{"formula": "wurtzite gallium(III) nitride", "case": "complex formed by a Mn atom occupying a Ga lattice site and a Zn atom occupying a Ga lattice site (Mn_Ga–Zn_Ga), charge +1, spin 1, about Cs symmetry, nucleus: Mn with 4 N at 1.75 to 1.83 Å, part of the defect and with the most spin", "xc": "HSE06", "remark": "transition-metal guests' couplings missed their lab check; the orbital term is left out, and may be large", "smallest-magnitude principal value of the ⁵⁵Mn hyperfine tensor [MHz]": -45.6, "manganese-55 hyperfine tensor eigenvalue with the second-largest absolute value [MHz]": -72.9, "⁵⁵Mn principal hyperfine coupling constant (largest in magnitude) [MHz]": -102, "contact hyperfine coupling of manganese-55 arising from core spin polarization [MHz]": -273}